Task: estimate the PET-OMAD-S+D3(BJ) (machine-learned potential) result for In2AlTeSe2 [Cm] (-2% biaxial strain in the (001) plane).
Answer: energy difference ΔE with respect to the unstrained lattice 6.205 meV/atom and average in-plane stress (tensile positive) -1.835 GPa

Task: estimate the r2SCAN+rVV10 result for HfSnPt2Se8 [P2/m] (+1.5% biaxial strain in the (001) plane, other dimensions held).
Answer: energy difference ΔE with respect to the unstrained lattice 5.060 meV/atom and average in-plane stress (tensile positive) 2.271 GPa

Task: estimate the DFT-PBEsol result for Ag4Mg5Tl [P4/mmm, tetragonal] (biaxially strained by +4.5% in the (001) plane, cell otherwise fixed) (remark: doubtful).
Answer: energy difference ΔE with respect to the unstrained lattice 29.62 meV/atom

Q: What does DFT-PBEsol give for PbHfS3 [R3c, rhombohedral] (biaxially strained by -2.4% in the (0001) plane, cell otherwise fixed) (remark: doubtful: two programs disagree under PBEsol)?
A: The energy difference ΔE with respect to the unstrained lattice is 18.62 meV/atom.

Q: What does CHGNet 0.3.0 (machine-learned potential) give for ZrTi2PdNi3P4 [Pm, monoclinic] ((001)-plane biaxial strain: -1.5%)?
A: The energy difference ΔE with respect to the unstrained lattice is 2.476 meV/atom and the average in-plane stress (tensile positive) is -1.808 GPa.

Q: What does GAM give for GaAl3P4 [Pmm2] (-1.5% biaxial strain in the (100) plane)?
A: The energy difference ΔE with respect to the unstrained lattice is 5.811 meV/atom and the average in-plane stress (tensile positive) is -2.935 GPa.

Q: What does PET-OMat-S (machine-learned potential) give for BaHfAsPO8 [Cm, monoclinic] ((100)-plane biaxial strain: +2.4%)?
A: The energy difference ΔE with respect to the unstrained lattice is 7.599 meV/atom and the average in-plane stress (tensile positive) is 3.075 GPa.

Task: estimate the DFT-PBEsol result for CuAg3V4O12 [Immm, orthorhombic] (biaxially strained by +3% in the (001) plane, cell otherwise fixed).
Answer: energy difference ΔE with respect to the unstrained lattice 28.02 meV/atom and average in-plane stress (tensile positive) 14.52 GPa